| crystal | space group | case | functional | remark | volume change per Pd atom relative to the pure host [Å³] |
|---|---|---|---|---|---|
| Ru (elemental ruthenium) | P6_3/mmc, No. 194 | ordered alloy with palladium at a site fraction x = 1/16 on the ruthenium sublattice, charge-neutral Ru15Pd cell with P-6m2 symmetry | r²SCAN | good to about 1 Å³ | 1.2 |